First-principles data

crystal, symmetry, theory, remark, E_form [eV atom⁻¹]
SnBi5, "P-62m, #189", MACE-MPA-0 (machine-learned potential), -, 0.10
HfZrGe2O8, "Pmm2, #25", GGA-PBE, doubtful: it includes the strain energy of another functional's geometry, -2.15